Crystal	Case	Theory	Remark	Result
Ga DB backed by three N atoms near the interface of SiO$_2$ with the polar faces of Al$_{0.25}$Ga$_{0.75}$N	0.6 Å into the Al0.25Ga0.75N from interface 1, the metal face, (0001), of Al0.25Ga0.75N against SiO2, total charge 0, reaction: among the atoms of Ga• + HF, a step that breaks O-H and forms O-H	HSE06	one path at one site in one model; a more direct path may be much lower; not checked against measurements	energy of the transition state relative to the neutral dangling bond alone and HF in the gas 0.38 eV
Si dangling bond (Ge, O, Si back bonds) near the interface in HfO$_2$/SiO$_2$/Si$_{0.75}$Ge$_{0.25}$(001) strained to match Si	0.6 Å into the Si0.75Ge0.25 from interface 1, the upper (001) face of Si0.75Ge0.25 against SiO2, total charge 0, reaction: Si• + HF → Si-F + H	HISS	one path at one site in one model; the released atom ends up bonded, not free; an end point may not be fully relaxed; not checked against measurements	energy of the transition state relative to the neutral dangling bond alone and HF in the gas 1.12 eV; energy of the final state relative to the neutral dangling bond alone and HF in the gas -0.89 eV; reaction energy from separated reactants to separated products -0.14 eV